Computed values

compound & space group & case & theory & result \\
\hline
ZrN & P63/mmc & neutral C interstitial, 36-atom cell, N-rich & PET-OMat-S (machine-learned potential) & energy of formation 4.28 eV \\
GaVTe4 & P2/m & - & optB88-vdW & average DOS within approximately ±0.4 eV of the Fermi level 0.588 states/eV per atom; max. atomic spin moment ms 1.298 μB \\
CaZn2Sb2 & P-3m1 & (11-20) surface, 8.8 Å film & LDA & E_surf 0.69 J m-2 \\
InAuPdSn (11-20) surface & P3m1 & film thickness 6.3 Å & GGA-PBEsol & average DOS within approximately ±0.2 eV of the Fermi level 0.513 states/eV per atom \\